Simulation summary

clean ruthenium (0001) surface, reaction SiH2(NEt2)2 → SiH(NEt2)2* + H* (SiH2(NEt2)2 = bis(diethylamino)silane) at a full inhibitor layer of aniline (bound by aniline → C6H6N* + ½ H2; 1.9 per nm²), 1.57 nm² supercell, gas pressure 10 Pa / transition-state theory on r2SCAN+rVV10 (remark: not checked against measurements; with estimated vibrations) / Arrhenius activation energy of the reaction from the adsorbed state (250 °C) 0.06 eV / log10 of the prefactor of the reaction from the adsorbed state in s⁻¹ (250 °C) 13.1 / log10 of the rate constant of the reaction from the adsorbed state in s⁻¹ (250 °C) 12.4 / log10 of the reverse rate constant in s⁻¹ (250 °C) 12.1 / log10 of the reaction probability per collision (250 °C) 0.0
Al3Ir [P63/mmc], Al-site vacancy / RPBE + transition-state theory with r2SCAN vibrations (remark: the same calculation in r2SCAN missed its lab check on diffusion in compounds; the barrier is too low for transition-state theory; the crystal distorts easily, so it may depend on the cell) / log10 of the defect's own diffusion coefficient in cm²/s at 300 °C (in the basal plane) -4.0
Gd-doped polar orthorhombic Hf0.5Zr0.5O2 (Pca2₁) with Gd on 18.8% of cation sites and charge-compensating vacancies on 4.69% of O sites, relaxed lattice parameters and positions (zero stress), one Hf13Zr13Gd6O61 SQS, no configurational averaging / r2SCAN+rVV10 (remark: not checked against measurements; the polar phase is strongly distorted; a more distorted form of the stress-free polar phase is lower) / mean optical permittivity 4.70
α-cristobalite SiO2(101) with 4.9 Q³ silanols/nm², O atom (in Cl2HMoO2; bonded to Mo) of the adsorbed product of the step O-MoOCl3* + H2O → O-MoOCl2(OH)* + HCl (earlier: MoOCl4 binds at O-H and loses Cl as HCl), coverage = 0.61/nm2 / r2SCAN ΔSCF on r2SCAN+rVV10 geometries (remark: not checked against measurements; the product may have lower forms) / core-level O 1s binding-energy shift (relative to O bonded to Mo in gaseous MoOCl4) -1.47 eV / initial-state part of the O 1s shift (relative to O bonded to Mo in gaseous MoOCl4) -0.91 eV / final-state (screening) part of the O 1s shift (relative to O bonded to Mo in gaseous MoOCl4) -0.56 eV
the gas-phase reaction Co(triaz)3 → Co(triaz)2 + triaz, triaz: 1,3-diisopropyltriazenido / PBE0-D3(BJ) / shortest Co-N distance to the leaving ligand in the reactant 1.908 Å / longest Co-N distance to the leaving ligand in the reactant 1.938 Å / total Wiberg-Mayer bond order to the leaving ligand 0.90 / Bader charge on the leaving ligand in the reactant -0.45 e / electronic dissociation energy to unrelaxed fragments 324 kJ/mol
HfCl2(O2CH) + Cl⁻ channel of DEA to gaseous HfCl3(O2CH) / B2GP-PLYP-D3(BJ)//ωB97X-D3(BJ) (remark: not checked against measurements) / thermochemical threshold energy at 0 K 1.73 eV
InGaZnO4 (amorphous, low density, 4.75 g/cm³), O atom (neighbours Zn at 1.97 Å (which has 4 O), In at 2.06 Å (4 O), In at 2.10 Å (5 O); 2.63 Å from the defect) at an O vacancy (charge +1; the missing O was bonded to 3 In; nearest metals In at 2.1 Å, In at 2.3 Å, In at 2.5 Å, Ga at 3.2 Å and Zn at 3.6 Å) / LAK on r2SCAN geometries (remark: not checked against measurements; a learned potential made the glass; it may ionize in a larger cell; this form is never the stable one in HSE06) / isotropic ¹⁷O hyperfine coupling -103 MHz / principal ¹⁷O hyperfine value (smallest in size) -97.0 MHz / principal ¹⁷O hyperfine value (middle in size) -97.0 MHz / principal ¹⁷O hyperfine value (largest in size) -116 MHz
AlN, Al-site Be neighboring an Al-site vacancy, M_tot = 0 μ_B at q = 0, M_tot = 1 μ_B at q = -1 / HISS (remark: the spin is unsure; may be a broken-symmetry spin state; such values missed their lab check) / emission width at 0 K (electron capture at charge 0) 0.41 eV / emission width at 0 K (hole capture at charge -1) 0.59 eV
gaseous WOF⁻, triplet, anion of: fluorooxotungsten / ωB97X-D3(BJ) (remark: a ground state's spin is unsure) / zero-point energy 0.100 eV
amorphous Al2O3 with 7.2 OH per nm², reaction Mo(CO)6 → Mo(CO)5* + CO at a full inhibitor layer of butylphosphonic acid (bound by BuPO3H2 + OH* → PC4H10O3* + H2O; 5.4 per nm²), 1.11 nm² cell / optB88-vdW//r2SCAN+rVV10 (remark: not checked against measurements; a structure isn't fully relaxed; from a constrained structure, not a true saddle; one patch of a glass that a learned potential made; the reference layer relaxed to a lower form; the slab has a lower form) / transition-state energy (relative to the separated reactants) 11.85 eV / activation barrier (from the adsorbed state) 12.49 eV
gaseous hexafluoroacetylacetone (enol) (Hhfac), C atom (bonded to 3 F and C; C-F 1.32 to 1.35 Å, C-C 1.54 Å), isolated gas-phase molecule / r2SCAN on r2SCAN+rVV10 geometries / Bader charge of C (ground state) 1.86 e / Bader charge of C (with the core hole, counting its charge) 0.92 e
Ga(OH)2(H2O)–NHGa(OH)2(H2O) + H3O⁺(aq) (Ga–N acid hydrolysis, GaN cluster model), reactants plus 3 explicit H2O, etchant conc. 1 M, hydrolysis route / r2SCAN-D4/SMD//B3LYP-D4 (remark: this method missed its lab check; the metal has fewer neighbors than in many solids, so may react far more easily than its film; the metal may hold too few waters; ωB97M-V's barriers on metals are below measured ones; forms with a further bridge, which can be much lower, were left out) / Gibbs energy barrier at 25 °C (largest rise from the reactants or any minimum reached first) 64.3 kJ/mol / log10 of the Eyring rate per bond in s⁻¹ (25 °C, 1 mol/L of etchant) 1.5
H_i near the m-HfO2(001)/a-SiO2 interface, inside the monoclinic HfO2 layer, 5.6 Å away from interface 2, 1-fold coordinated by O at charge +1 and 3-fold by Hf at charge -1 / DFT-HSE06 (remark: one site in one model) / net spin moment (charge state +1) 0.00 μB / length of the H atom's shortest bond, to O (charge state +1) 0.964 Å / intrinsic atomic orbital (IAO) charge of the H atom (charge state +1) 0.38 e
gas-phase dissociative ionization e⁻ + SeMe(SH) → Se(SH) + CH3⁺ + 2 e⁻ / PBE0-D3(BJ)//ωB97X-D3(BJ) (remark: not checked against measurements) / thermochemical threshold energy at 0 K 12.33 eV
non-crystalline HfO2 carrying 6.7 OH per nm² of surface, Cl atom (in ClOS; bonded to S; accepting an H bond from O) of reacted SOCl2 (split into ClO2S (with O from the slab, on Hf) and Cl (on Hf)), coverage = 0.84/nm2 / r2SCAN ΔSCF on r2SCAN+rVV10 geometries (remark: its lab check passed, but had no case like this; one small patch, and a learned potential made the glass; other products may be lower) / core-level Cl 2p3/2 binding energy (from the vacuum level of the adsorbate-free surface, calibrated to one measured line) 202.84 eV
gaseous WO2Cl, N2 bath gas at 100 Pa, reactant at 10 Pa / unimolecular rate theory on PBE0-D3(BJ) (remark: the same calculation in ωB97M-V missed its lab check on main-group rates) / log10 of an upper bound on the total one-step unimolecular decomposition rate in s⁻¹ (100 °C) -52.3 / log10 of an upper bound on the total one-step unimolecular decomposition rate in s⁻¹ (200 °C) -38.5 / log10 of an upper bound on the total one-step unimolecular decomposition rate in s⁻¹ (300 °C) -29.6 / log10 of an upper bound on the total one-step unimolecular decomposition rate in s⁻¹ (400 °C) -23.4